| compound | symmetry | system | method | remark | result |
|---|---|---|---|---|---|
| K2TiBr4I2 | C2/m | (001) surface plane, 12.5-Å-thick slab | HSE12 | - | calculated minimum direct band gap 2.814 eV |
| MnNiSn | F-43m | (110) surface plane, 6.1-Å-thick slab | r²SCAN | doubtful | spin polarization near E_F -4.43 % |
| InAl3P4 | P-4m2 | Hg substituting for Al (site 1 of 2), 1 in 12 | HLE17 | - | calculated maximum gap around the Fermi energy 2.328 eV; calculated gap between the highest occupied and lowest unoccupied levels 0.000 eV |
| Ti4TaRu | C2/m | - | r2SCAN+SOC | - | average volume per atom 16.3 A^3/atom |
| Sc3Pd2Zn | P4/mmm | (110) surface, 4.7 Å film | LDA | doubtful: it includes the strain energy of another functional's geometry | surface energy 1.60 J m-2 |
| Sr2ZnNBi | P21/m | - | HISS | - | effective mass of electrons 0.12 m_e |
| Ru2CoAl3 | P4/mmm | - | LDA | - | N(E) within ~0.2 eV of E_F 0.667 states/eV per atom |
| Zn3S2Se | Pm | neutral sulfur vacancy (site 1 of 4), 24 atoms per supercell, pure elements as reference | PET-OMat-S (machine-learned potential) | - | defect formation energy 3.60 eV |
| Sr4CaO5 | I4/m | (110) surface plane, 11.3-Å-thick slab | HISS | - | EA 0.79 eV |
| Ti8Ta | I4/mmm | (110) surface plane, 12.2-Å-thick slab | HSE06 | - | work function Φ 3.87 eV |
| WMo14Al | P4/mmm | neutral molybdenum vacancy (site 2 of 5), 32-atom supercell | HSE06 | - | N(E) within ~0.4 eV of E_F 0.531 states/eV per atom |
| AlGeP | P3m1 | (11-20) surface plane, 9.8-Å-thick slab | HSEsol | - | ionisation energy 5.41 eV |
| SnGe3O6 | R3 | - | r2SCANh | - | energy at which optical absorption first reaches 10 per micrometre 4.314 eV; reflectance R at λ = 589 nm 12.05 %; real part of the complex refractive index at 589 nm 2.063; 589 nm extinction coefficient 0.000; real part of the complex refractive index at 193 nm 2.005; 193 nm extinction coefficient 0.883 |
| H4FeO2Br2 | C2/m | neutral oxygen vacancy, 36-atom supercell | HISS | - | calculated maximum gap around the Fermi energy 4.955 eV; calculated gap between the highest occupied and lowest unoccupied levels 4.955 eV; total magnetic moment per cell 16 Bohr magnetons; largest atomic spin magnetic moment 3.580 Bohr magnetons |
| Nb2PtNi | P4/mmm | Al substituting for Ni, 1 in 8 | PET-OMat-S (machine-learned potential) | - | substitution energy -0.45 eV |
| Mg3La4Sc | P4/mmm | - | PET-OMat-S (machine-learned potential) | - | c44 30.79 GPa; polycrystalline Poisson's ratio ν (Hill average) 0.290; longitudinal wave velocity of the polycrystalline aggregate 3.483 km/s; transverse sound velocity v_t of the polycrystalline aggregate 1.895 km/s; Debye temperature derived from elastic moduli 199.3 K |
| SrZnBiSb | I4/mmm | (100) surface plane, 9.0-Å-thick slab | SG4 | - | work function Φ 3.66 eV |
| Cu2Bi2O2SSe | P4mm | - | PBEsol+D3(BJ) | - | effective mass of electrons 0.18 m_e |
| Pd6NiAu2Sn6 | P3m1 | - | r2SCAN+SOC | - | N(E) within ~0.4 eV of E_F 0.374 states/eV per atom |
| Sc3BiTe2 | - | (001) film, about 12 Å thick (on the ordered crystal's own axes) | mBEEF | - | N(E) within ~0.2 eV of E_F 0.751 states/eV per atom |
| InAlAs2 | P3m1 | (11-20) surface plane, 4.1-Å-thick slab | LDA | - | EA 3.74 eV |
| Ni5SiSe2 | I4/mmm | - | HSE06+D3(BJ) | - | N(E) within ~0.2 eV of E_F 0.384 states/eV per atom |
| BaMgAu2Ga | I-4m2 | Ag substituting for Au, 1 in 10 | rMS-RPBEl | doubtful: it includes the strain energy of another functional's geometry | substitution energy 0.90 eV |
| Pd5SnSe2 | I4/mmm | - | rVV10 | - | calculated band gap E_g 0.00 eV |